near-interface Sn_Ga plus H in an a-Al2O3/a-InGa3Zn2O8 stack, depth in a-InGa3Zn2O8 = 0.7 Å, relative to interface 1 by r²SCAN (remark: one site in one model; an unsure charge correction; not checked against measurements) => H binding energy relative to interstitial H 5.5 Å into a-InGa3Zn2O8, positive if bound, E_F at the VBM of a-InGa3Zn2O8 -0.12 eV, binding energy relative to interstitial H 5.5 Å into amorphous InGa3Zn2O8, bound positive, midgap Fermi level of amorphous InGa3Zn2O8 -0.12 eV